orthorhombic Bi3NbO7 (space group C2221), +2.4% (010) biaxial strain
functional: DFT (r2SCAN)
remark: doubtful
hole mass (harmonic mean over directions): 1.646 m_e

Mg2HgZn2Te5 (space group I-4m2)
functional: DFT (r2SCAN)
hole mass (harmonic mean over directions): 0.320 m_e

rhombohedral Mg4ZnTe5 (space group R3m)
functional: mTASK
hole mass (harmonic mean over directions): 0.491 m_e

trigonal lead metavanadate (PbV2O6) (space group P-31m)
functional: DFT (r2SCAN)
hole mass (harmonic mean over directions): 0.596 m_e